Calculated properties

CuGaSSe [Cc, no. 9] (+1.2% biaxial strain in the (100) plane) was studied in PET-MAD-S 1.6 (machine-learned potential), where its E_strain equals 2.436 meV/atom and its average of the two in-plane principal stresses (tension taken as positive) equals 1.618 GPa.
HfMoN2 [P-3m1] (+1.5% biaxial strain in the (0001) plane) was studied in PET-OMat-S (machine-learned potential), where its E_strain equals 5.214 meV/atom and its average of the two in-plane principal stresses (tension taken as positive) equals 4.932 GPa.
Within CHGNet 0.3.0 (machine-learned potential), Li₂PbMgP₂O₈ [P3̄, no. 147] (-1.6% uniaxial strain along [11-20]) is found to have an E_strain of 0.729 meV/atom and a uniaxial normal stress (compression negative) of -1.282 GPa.
Within PET-OMat-S+D3(BJ) (machine-learned potential), InGaPAs [P3m1] (+1% biaxial strain in the (11-20) plane, other dimensions held) is found to have an E_strain of 2.246 meV/atom and an average of the two in-plane principal stresses (tension taken as positive) of 1.472 GPa.